Crystal  System  Functional  Remark  Result
3C-SiC:Be (F-43m, 1.56% of Si sites, [Be] = 7.6×10²⁰ cm⁻³)  ordered neutral dopants, r2SCAN lattice parameters of the pristine host, site symmetry 3m, spin-orbit coupling neglected  DFT-r2SCAN  not checked against measurements; another form is close in energy, and other methods may prefer it; the mass is rough, as the band is strongly mixed  ratio of doped to pristine band group velocity at the Fermi level, with supercell folding corrected for 0.87
hexagonal MoTe2 (2H, P63/mmc) with 6.25% Se occupancy of the Te site (1.6×10²¹ Se atoms/cm³)  bulk layered host at its undoped r2SCAN+rVV10 lattice constants, regularly spaced neutral dopants, without spin-orbit effects  LAK on r2SCAN+rVV10 geometries  not checked against measurements  conduction band velocity normalized to the undoped band's at the level one electron per dopant would reach (corrected for the dopant array's band folding) 0.97; Bloch spectral weight of the unfolded CB where E_F would lie if each dopant donated one electron 92 %; selenium admixture in the conduction band at the level reached if each dopant gave one electron 0.8 %; conduction-band character from the original atom on the dopant site before substitution, at the one-electron-per-dopant Fermi level 1.1 %
InGaZnO4:Si (R3m) at a doping concentration of 4.9×10²⁰ cm⁻³ (4% of Zn replaced)  periodically doped crystal, Ga and Zn segregated by layer, neutral dopants in a C_s configuration, cell held at the pristine r2SCAN size and shape, no spin-orbit interaction  LAK on r2SCAN geometries  not checked against measurements  ratio of doped to pristine band group velocity at the Fermi level, with supercell folding corrected for 0.99; spectral weight of the unfolded band at the Fermi surface 96 %; Si contribution to the band at the Fermi level 0.2 %; contribution of the replaced host atom to the band at the Fermi surface before doping 0.3 %
Ce-doped anatase TiO2 (I41/amd) with 1.56% of the Ti sites substituted (4.6×10²⁰ cm⁻³)  periodic neutral impurities, r2SCAN lattice of the undoped host, spin-orbit coupling neglected  LAK on r2SCAN geometries  not checked against measurements  conduction band velocity normalized to the undoped band's at the level one electron per dopant would reach (corrected for the dopant array's band folding) 0.93; Bloch spectral weight of the unfolded CB where E_F would lie if each dopant donated one electron 86 %; cerium admixture in the conduction band at the level reached if each dopant gave one electron 7.4 %; conduction-band character from the original atom on the dopant site before substitution, at the one-electron-per-dopant Fermi level 1.5 %
In2O3 (Ia-3) with I on 1.04% of the O sites (4.8×10²⁰ cm⁻³)  periodic array of neutral dopants, at the undoped r2SCAN lattice, no spin-orbit coupling  LAK on r2SCAN geometries  not checked against measurements  ratio of doped to pristine band group velocity at the Fermi level, with supercell folding corrected for 0.99; spectral weight of the unfolded band at the Fermi surface 97 %; I contribution to the band at the Fermi level 0.8 %; contribution of the replaced host atom to the band at the Fermi surface before doping 0.4 %
Zn-site-doped ZnSe (F-43m) with 6.9×10²⁰ Ga atoms per cm³ (3.12% of that sublattice)  periodic neutral impurities, r2SCAN lattice of the undoped host, spin-orbit coupling neglected  TASK on r2SCAN geometries  not checked against measurements; its carriers are neither clearly free nor bound  conduction band velocity normalized to the undoped band's at the level one electron per dopant would reach (corrected for the dopant array's band folding) 0.96; Bloch spectral weight of the unfolded CB where E_F would lie if each dopant donated one electron 82 %; gallium admixture in the conduction band at the level reached if each dopant gave one electron 2.0 %; conduction-band character from the original atom on the dopant site before substitution, at the one-electron-per-dopant Fermi level 1.5 %
In-site-doped InSb (F-43m) with 4.5×10²⁰ Tl atoms per cm³ (3.12% of that sublattice)  periodically repeated neutral impurity, at the pure host's r2SCAN+rVV10 lattice constants, SOC not included  DFT-r2SCAN  not checked against measurements  conduction band velocity normalized to the undoped band's at the level one electron per dopant would reach (corrected for the dopant array's band folding) 1; Bloch spectral weight of the unfolded CB where E_F would lie if each dopant donated one electron 97 %; thallium admixture in the conduction band at the level reached if each dopant gave one electron 4.4 %; conduction-band character from the original atom on the dopant site before substitution, at the one-electron-per-dopant Fermi level 1.7 %
BAs (F-43m) with Si on 1.56% of the B sites (5.7×10²⁰ cm⁻³)  periodic array of neutral dopants, at the undoped r2SCAN lattice, no spin-orbit coupling  DFT-r2SCAN  not checked against measurements  ratio of doped to pristine band group velocity at the Fermi level, with supercell folding corrected for 0.99; spectral weight of the unfolded band at the Fermi surface 95 %; Si contribution to the band at the Fermi level 3.0 %; contribution of the replaced host atom to the band at the Fermi surface before doping 0.7 %
cadmium-doped GaAlAs2 (P-4m2) containing 6.8×10²⁰ cm⁻³ of substitutional Cd_Ga (6.25% of that sublattice)  periodically doped ordered alloy, neutral impurities, r2SCAN cell parameters from before doping, excluding SOC  DFT-r2SCAN  not checked against measurements  ratio of doped to pristine band group velocity at the Fermi level, with supercell folding corrected for 0.94; spectral weight of the unfolded band at the Fermi surface 86 %; Cd contribution to the band at the Fermi level 4.1 %; contribution of the replaced host atom to the band at the Fermi surface before doping 0.9 %
hafnium-doped α-Ga2O3, R-3c, with Hf substituting for 1.56% of the Ga atoms (6.5×10²⁰ /cm³)  periodic neutral impurities, r2SCAN lattice of the undoped host, spin-orbit coupling neglected  LAK on r2SCAN geometries  not checked against measurements  ratio of doped to pristine band group velocity at the Fermi level, with supercell folding corrected for 0.99; spectral weight of the unfolded band at the Fermi surface 99 %; Hf contribution to the band at the Fermi level 0.3 %; contribution of the replaced host atom to the band at the Fermi surface before doping 0.9 %
Al-site-doped AlAs (F-43m) with 6.8×10²⁰ C atoms per cm³ (3.12% of that sublattice)  periodic neutral impurities, r2SCAN lattice of the undoped host, spin-orbit coupling neglected  HSE06 on r2SCAN geometries  not checked against measurements  conduction band velocity normalized to the undoped band's at the level one electron per dopant would reach (corrected for the dopant array's band folding) 0.80; Bloch spectral weight of the unfolded CB where E_F would lie if each dopant donated one electron 67 %; carbon admixture in the conduction band at the level reached if each dopant gave one electron 11 %; conduction-band character from the original atom on the dopant site before substitution, at the one-electron-per-dopant Fermi level 1.8 %
SiGe (F-43m) with Pb on 1.56% of the Ge sites (3.7×10²⁰ cm⁻³)  ordered alloy, periodic array of neutral dopants, at the undoped r2SCAN lattice, no spin-orbit coupling  HSE06 on r2SCAN geometries  not checked against measurements  conduction band velocity normalized to the undoped band's at the level one electron per dopant would reach (corrected for the dopant array's band folding) 1; Bloch spectral weight of the unfolded CB where E_F would lie if each dopant donated one electron 99 %; lead admixture in the conduction band at the level reached if each dopant gave one electron 1.1 %; conduction-band character from the original atom on the dopant site before substitution, at the one-electron-per-dopant Fermi level 0.8 %
Sb-site-doped AlSb (F-43m) with 2.7×10²⁰ C atoms per cm³ (1.56% of that sublattice)  periodically repeated neutral impurity, at the pure host's r2SCAN+rVV10 lattice constants, SOC not included  TASK on r2SCAN geometries  not checked against measurements  ratio of doped to pristine band group velocity at the Fermi level, with supercell folding corrected for 0.98; spectral weight of the unfolded band at the Fermi surface 95 %; C contribution to the band at the Fermi level 0.4 %; contribution of the replaced host atom to the band at the Fermi surface before doping 1.4 %
P-site-doped InP (F-43m) with 6.1×10²⁰ As atoms per cm³ (3.12% of that sublattice)  periodically repeated neutral impurity, at the pure host's r2SCAN+rVV10 lattice constants, SOC not included  LAK on r2SCAN geometries  not checked against measurements  conduction band velocity normalized to the undoped band's at the level one electron per dopant would reach (corrected for the dopant array's band folding) 1; Bloch spectral weight of the unfolded CB where E_F would lie if each dopant donated one electron 100 %; arsenic admixture in the conduction band at the level reached if each dopant gave one electron 1.2 %; conduction-band character from the original atom on the dopant site before substitution, at the one-electron-per-dopant Fermi level 1.3 %
2H-phase WS2 (P63/mmc) with 2.08% C-for-S substitution (dopant concentration 7.7×10²⁰ cm⁻³)  bulk layered host at its undoped r2SCAN+rVV10 lattice constants, regularly spaced neutral dopants, without spin-orbit effects  TASK on r2SCAN+rVV10 geometries  not checked against measurements  relative valence-band velocity after folding correction, at a hole filling of one per dopant 0.73; spectral weight retained by the unfolded valence band at the level one hole per dopant would reach 77 %; percentage of valence-band character on C at the hole Fermi level for one hole per dopant 2.4 %; replaced-atom fraction of the undoped host valence band at the level that one hole per dopant would reach 0.7 %
antimony-doped Ga2O3 in the α (R-3c) phase (Sb on 3.12% of Ga sites, 1.3×10²¹ Sb atoms per cm³)  periodic neutral impurities, r2SCAN lattice of the undoped host, spin-orbit coupling neglected  TASK on r2SCAN geometries  not checked against measurements  conduction band velocity normalized to the undoped band's at the level one electron per dopant would reach (corrected for the dopant array's band folding) 0.94; Bloch spectral weight of the unfolded CB where E_F would lie if each dopant donated one electron 88 %; antimony admixture in the conduction band at the level reached if each dopant gave one electron 2.1 %; conduction-band character from the original atom on the dopant site before substitution, at the one-electron-per-dopant Fermi level 1.7 %